Computed values

Within rVV10, neutral antisite Cu on the Sn sublattice in intermetallic Ag2CuSn (P4/mmm) (32 atoms per supercell) is found to have a density of electronic states g(E) within roughly 0.4 eV on either side of the Fermi level of 0.291 states/eV per atom. KAuGa2Te4 (potassium gold gallium telluride) (I-4) was studied in WC, where its density of electronic states g(E) within roughly 0.4 eV on either side of the Fermi level equals 0.284 states/eV per atom.